First-principles data

| Crystal | Space group | Case | Method | Remark | Result |
|---|---|---|---|---|---|
| C | Fd-3m | O on C's site next to O on C's site, charge +2, atom: C with 3 C at 1.51 to 1.53 Å and 1 O at 1.53 Å, 1.5 Å from the defect | PBEsol ΔSCF on r2SCAN geometries | such values missed their lab check | core-level C 1s binding-energy shift (relative to the perfect crystal) 3.35 eV |
| gas-phase reaction [ZnH(OH)]2 → 2 ZnH(OH) | - | - | CCSD(T)//PBE0-D3(BJ) | not checked against measurements | dissociation enthalpy at 298 K 169.5 kJ/mol |
| dissociation of adsorbed Mo(C6H6) into adsorbed Mo and adsorbed C6H6 on the Mo(110) surface at an initial oxygen coverage of 10.7 atoms/nm² | - | A = 1.12 nm² | harmonic transition-state theory on r2SCAN+rVV10//rev-vdW-DF2 | the same calculation in rev-vdW-DF2 missed its lab check on clean surfaces' barriers; the layer rearranges into a higher form than its reference, and a lower one may exist; the layer has a lower arrangement that the search missed; only an estimate, as no saddle converged | log10 of the backward rate constant in s⁻¹ (300 °C, per site at unit coverages) 1.2 |
| gaseous TiCl(NMe2)2 | - | name: chlorobis(dimethylamido)titanium | ωB97M-V//ωB97X-D3(BJ) | a ground state's spin is unsure; spin-contaminated | change in the anion's energy on relaxing from the neutral's geometry -0.36 eV |
| gaseous CoCp(CO)(PH3) | - | name: carbonyl(cyclopentadienyl)(phosphine)cobalt | ωB97M-V//ωB97X-D3(BJ) | not checked against measurements; spin-contaminated | anion vertical detachment energy 0.73 eV |
| clean Si(100)-p(2×2) with buckled dimers | - | F atom (bonded to C, and to Si of the surface) of intact adsorbed CH3F, areal coverage of 0.85 per square nanometer | PBEsol ΔSCF on r2SCAN+rVV10 geometries | not checked against measurements; less sure, as electrons probably drifted into a level that the hole pulls down | core-level F 1s binding-energy shift (relative to F bonded to C in gaseous CH3F) -0.59 eV |
| bare W(110) | - | (cyclopentadienyl)tris(dimethylamido)hafnium adsorbed on a full inhibitor layer of (dimethylamino)trimethylsilane (bound by SiMe3(NMe2) → SiC5H14N* + ½ H2; 2.0 per nm²), less one molecule per cell,, 1.48 nm² cell | transition-state theory on rev-vdW-DF2//r2SCAN+rVV10 | not checked against measurements; with estimated vibrations | Arrhenius activation energy of molecular desorption (250 °C) 1.93 eV; log10 of the rate constant of molecular desorption in s⁻¹ (150 °C) 1.0; log10 of the rate constant of molecular desorption in s⁻¹ (250 °C) 5.4; log10 of the rate constant of molecular desorption in s⁻¹ (350 °C) 8.4 |
| gas-phase decomposition of the NiCl(NH2)⁻ anion to NH2⁻ and neutral NiCl | - | - | ωB97M-V//ωB97X-D3(BJ) | not checked against measurements; an electronic state is unsure | dissociation energy at 0 K 4.39 eV |
| rutile TiO2 with 1 Al for Ti and 1 Ta for Ti in 8 formula units | - | lowest arrangement found, (101) film clamped to the lattice of MoO2, space group P1 | r2SCAN+rVV10 | not checked against measurements; for one orientation of the dopants | share of O in the valence band edge 0.95; share of Ti in the conduction band edge 0.87; share of Ta in the conduction band edge 0.07; share of O in the conduction band edge 0.06 |
| Sn(NMe2)4 adsorbed on hydroxylated monoclinic HfO2(-111), with 2.3 terminal OH, 2.3 bridging OH and 2.3 H2O per nm² | - | coverage 0.76 per nm², intact | rev-vdW-DF2//r2SCAN+rVV10 | not checked against measurements; at best metastable, as a reacted form is lower in r2SCAN+rVV10; a bond of the surface opens | adsorption energy (negative if bound) -1.04 eV |
| Ga-substituted wurtzite Al0.67Sc0.33N (8.33% cation-site substitution) | - | σ = 0, single SQS configuration, Al28Sc16Ga4N48 | PBEsol | - | lattice constant a 3.271 Å; lattice constant c 5.007 Å |
| cobalt disilicide | Fm-3m | Li_Co center, element-rich limits at μi = μi(pure element) or where a vacancy formation energy reaches zero, other compounds neglected | PBEsol on r2SCAN geometries | not checked against measurements | solution energy (Co-rich, Li from bulk Li) 2.49 eV; solution energy (Si-rich, Li from bulk Li) 0.75 eV |
| wurtzite zinc oxide | - | P_O center, charge 0, spin 1/2, about C1 symmetry, nucleus: O with 4 Zn at 1.96 to 1.99 Å, 3.29 Å from the atom with the most spin | HSE06 | - | isotropic ¹⁷O hyperfine coupling a -12.1 MHz; axial ¹⁷O hyperfine coupling b (A∥ = a + 2b) -5.14 MHz; quadrupole coupling eQVzz/h of ¹⁷O -0.60 MHz; field-gradient asymmetry η 0.84; net spin on the atom (in its Voronoi cell) 0.030 electrons; net s spin on the atom (in its PAW sphere) 0.002 electrons |
| gas-phase ligand-exchange reaction SiH(CH3)3 + SiH2Cl2 → SiCl(CH3)3 + SiH3Cl | - | - | transition-state theory with Eckart tunneling on PW6B95-D3(BJ)//ωB97X-D3(BJ) | not checked against measurements | log10 of the rate constant in cm³ molecule⁻¹ s⁻¹ (100 °C, high-pressure limit) -33.7; log10 of the rate constant in cm³ molecule⁻¹ s⁻¹ (200 °C, high-pressure limit) -29.6; log10 of the rate constant in cm³ molecule⁻¹ s⁻¹ (300 °C, high-pressure limit) -26.8; log10 of the rate constant in cm³ molecule⁻¹ s⁻¹ (400 °C, high-pressure limit) -24.9 |
| zinc telluride | F-43m | shear displacement of 1/2[1-10] across the (111) slip plane, shuffle plane, p-type with a carrier density of 10×10²⁰ cm⁻³ | LDA on r2SCAN geometries | not checked against measurements | unstable stacking fault energy (also relaxed sideways) 664 mJ/m² |
| RuO(C6H6)* → Ru(C6H6)* + O* on Ru(10-11) | - | - | optB88-vdW//rev-vdW-DF2 | the same calculation in rev-vdW-DF2 missed its lab check; close to its periodic image, so may depend on the cell's size | activation barrier from the adsorbed reactant 0.29 eV |
| N on O's site in amorphous InGaZnO4 of low density (5.53 g/cm³) | - | at an O site originally bonded to Zn at 2.07 Å, In at 2.09 Å, In at 2.15 Å, Zn at 2.17 Å, Fermi level at the conduction band minimum, against ½N2 and ½O2 | HSE06 | a learned potential made the glass; not checked against measurements, and a related check on crystals missed; a single hole may be bound too weakly; one site in one model | formation energy (charge 0) 4.50 eV |
| amorphous In-Ga-Zn-O (In:Ga:Zn = 4:1:1) | - | Zn atom (neighbours O at 1.92, 1.93, 1.97 and 2.13 Å; nearest metal Zn at 3.09 Å; 2.26 Å from the defect) at interstitial H (charge 0; as H on metal; nearest metals Zn at 1.8 Å, Zn at 2.3 Å, Zn at 2.3 Å, Ga at 2.3 Å and Ga at 2.5 Å) | r2SCAN | a learned potential made the glass; the structure isn't a minimum in HSE06; the isotropic part lacks core polarization; this form is never the stable one in HSE06 | isotropic ⁶⁷Zn hyperfine coupling -13.0 MHz; principal ⁶⁷Zn hyperfine value (smallest in size) -11.9 MHz; principal ⁶⁷Zn hyperfine value (middle in size) -13.2 MHz; principal ⁶⁷Zn hyperfine value (largest in size) -14.0 MHz |
| HfO2:(Y,Nb) in the polar Pca2₁ phase, on 6.25% and 6.25% of cation sites respectively | - | (001) film, 0% epitaxial strain, one Hf28Y2Nb2O64 SQS supercell | r2SCAN+rVV10 | not checked against measurements | lattice constant a 5.240 Å; lattice constant b 5.030 Å; lattice constant c 5.056 Å |
| amorphous In-Ga oxide (In:Ga = 1:5) | - | Ga atom (neighbours O at 1.82, 1.84, 2.05 and 2.07 Å; H at 1.68 Å; nearest metal Ga at 2.97 Å; 1.68 Å from the defect) at an O vacancy holding one H (charge -1; as H on metal; the missing O was bonded to 3 Ga; nearest metals Ga at 1.8 Å, Ga at 1.9 Å, Ga at 2.2 Å, Ga at 3.3 Å and Ga at 3.9 Å) | HSE06 ΔSCF on r2SCAN geometries | not checked against measurements; a learned potential made the glass; metals trap two of the electrons, and in HSE06 such forms are almost never as stable as charge +1; without the cell's charged background, about 0.2 eV higher per unit of positive charge | core-level Ga 2p binding-energy shift (relative to its element's mean in the defect-free film) 0.04 eV |
| an isolated pair of neutral Ca and Ge atoms | - | lowest electronic state found, relative to the separate atoms | scalar-relativistic ωB97M-V | not checked against measurements | interaction energy (1.1 Å apart) 70.44 eV; interaction energy (1.2 Å apart) 46.50 eV; interaction energy (1.3 Å apart) 30.88 eV; interaction energy (1.4 Å apart) 20.72 eV; interaction energy (1.5 Å apart) 14.06 eV; interaction energy (1.6 Å apart) 9.622 eV |
| a vacancy of O at the 180° domain wall on (010) in polar orthorhombic (Pca21) Hf0.5Zr0.5O2 | - | with the tetragonal pattern reversed and the polar layers in register, which is locally Pbca, cations ordered in planes that alternate along c, at +1% biaxial strain across the polar axis, charge +2, defect at (0.25, 0.75, 0.25) of the non-polar parent's cell, 3-fold O site, one defect per 53 Å² of wall, wall moving with oxygen crossing the cation plane | r2SCAN on r2SCAN+rVV10 geometries | not checked against measurements | barrier for the same area of wall without the defect 0.820 eV |
| the reaction Ti(CH3)CpCl2* → TiCpCl2* + CH3* on Al-terminated Al3Ti(110) | - | - | harmonic transition-state theory on r2SCAN+rVV10//rev-vdW-DF2 | the same calculation in rev-vdW-DF2 missed its lab check on barriers; the barrier may be far too high, as the path may not begin at the reactant's lowest pose; only an estimate, as no saddle converged | log10 of the forward rate constant in s⁻¹ (200 °C) 7.4; log10 of the forward rate constant in s⁻¹ (300 °C) 8.3; log10 of the forward rate constant in s⁻¹ (400 °C) 8.9 |
| TiN | Fm-3m | Fe on N's site | optB86b-vdW on r2SCAN geometries | not checked against measurements | solution energy (against bulk Fe and N2) 6.50 eV |
| amorphous Si30B8O72 (borosilicate glass, 4 B : 15 Si) | - | reaction Si-O + HF → Si-F + H-O of one molecule with one Si-O bond, site-averaged over 3 representative bonds | r2SCAN on r2SCAN+rVV10 geometries | the same calculation in r2SCAN+rVV10 missed its lab check on reaction energies; the glass is a bond-switching model | reaction energy (from the free gas and the empty glass, negative if favourable) 0.24 eV |
| gaseous SbFCl⁻ | - | singlet, anion of: chlorofluoroantimony | PBE0-D3(BJ)//ωB97X-D3(BJ) | a ground state's spin is unsure | electronic energy of the triplet relative to the singlet 0.02 eV |
| gas-phase reaction Al(CH3CH(CH3)O)(CH3)2 + Si(NH2)(OSiH3)3 → Al(NHSi(OSiH3)3)(CH3CH(CH3)O)(CH3) + CH4 | - | second reactant: a molecular model of an amino group on oxide; surface modeled: silicon oxynitride | ωB97X-D3(BJ) | - | activation entropy at 298 K and 1 bar (from separated reactants, singlet path) -262.0 J/(mol K); zero-point contribution to the activation enthalpy (from separated reactants, singlet path) 2.0 kJ/mol |
| β-Si3N4(0001) covered with NH2 (6.0 nm⁻²) and NH (6.0 nm⁻²) | - | band of the scissor of NH2 bonded to Si (2 modes per cell) at the reacting site before the step N-H* + SiH3(NiPr2) → N-SiH3* + HNiPr2, simulation cell of 1.5 nm² | PBEsol | such values missed their lab check in r2SCAN+rVV10 | harmonic wavenumber (intensity-weighted mean) 1441 cm-1 |
| Al(CH3CH(CH2)CH3)Cl2 adsorbate on NiAl(110) with mixed Al/Ni termination | - | - | rev-vdW-DF2 | this method missed its lab check | adsorption energy (negative if bound) -1.78 eV; formation energy (against Al(s), CH4(g), HCl(g) and H2(g)) -1.39 eV |
| tetragonal ZrO2:Si (P42/nmc, Si at 6.25% of cations) | - | film constrained in plane to the (001) net of the polar phase, biaxially strained by -3%, own lowest-energy orientation, alloy modeled by one Zr30Si2O64 SQS | LDA | the same calculation in r2SCAN+rVV10 missed its lab check; the tetragonal cell is distorted, and is tetragonal only on average | mean static permittivity (at fixed strain) 28.8; static permittivity normal to the film (at fixed strain, with its fourfold axis along the film's normal) 19.6; lowest principal static permittivity (at fixed strain) 19.3; middle principal static permittivity (at fixed strain) 30.2; highest principal static permittivity (at fixed strain) 37.0 |
| ZnEt2 adsorbed on bare β-Ga2O3(010) | - | associative (non-dissociative) adsorption at 0.73 nm⁻² | r2SCAN+rVV10 | the surface is metastable, as it has a lower form; at best metastable, as a reacted form is lower in r2SCAN+rVV10 | deformation energy of the surface 1.30 eV; deformation energy of the adsorbate 1.99 eV; interaction energy of the deformed adsorbate and surface -5.75 eV; nonlocal dispersion term of the adsorption energy -0.50 eV |
| Al substituting for Sc at the Σ5 (210)[001] symmetric tilt grain boundary in L1_2-Al3Sc | - | one antisite atom per 1.12 nm² | PBEsol | not checked against measurements | Rice-Wang change in the work of separation per antisite atom (negative if embrittling) (antisite atom at its most stable site on either fracture surface) -0.47 eV |